Simulation summary

InSb2Se4 [Cm], Cm order by rev-vdW-DF2 => density 6.017 g/cm³, mean distance to the nearest neighbour 2.829 Å, lattice constant a 25.57 Å, lattice constant b 4.112 Å, lattice constant c 7.109 Å, β of the conventional cell 95.24 °
α-tetrathiafulvalene (C$_{6}$H$_{4}$S$_{4}$), pressurized to 4 GPa by DD-r²SCANH => theoretical smallest direct gap 2.300 eV